DFT results

* cubic ZnTe, substitutional Al impurity at the Zn site (AlZn): DD-RSH-CAM distance between Al and its nearest neighbor Te in the +1 charge state 2.61 Å, Al off-site displacement, q = +1 0.00 Å, distance between Al and its nearest neighbor Te in the -1 charge state 2.76 Å, Al off-site displacement, q = -1 1.98 Å